We ran r2SCAN+rVV10 on sphalerite-type GaN with Mg and Zr occupying 25% and 25% of the cation sublattice, respectively (cell and ions relaxed to zero stress, single Ga24Mg12Zr12N48 SQS cell) and found that its Bader charge of Ga (average) is 1.61 e, its Bader charge of Zr (average) is 2.26 e, its Bader charge of Mg (average) is 1.69 e and its Bader charge of N (average) is -1.79 e.
When the reaction O-H* + RuCpEt(CO)2 → O-Ru(C5H5)(CO)2* + C2H6 (RuCpEt(CO)2 = dicarbonyl(cyclopentadienyl)(ethyl)ruthenium) at a full inhibitor layer of (dimethylamino)trimethylsilane (bound by SiMe3(NMe2) + H* → SiC3H9* + C2H7N; 0.7 per nm²) on amorphous SiO2 with a methylated surface, used as a model of SiOCH, having 2.8 Si-CH3 and 1.4 OH per square nanometer (surface cell area 1.45 nm², p = 10 Pa) is calculated with transition-state theory on optB88-vdW//r2SCAN+rVV10 (remark: not checked against measurements; a higher saddle may lie on the way; an unconfirmed saddle; one patch of a glass that a learned potential made; the slab may have a lower form; with estimated vibrations), the log10 of the rate constant from the adsorbed state in s⁻¹ at 250 °C is -13.1.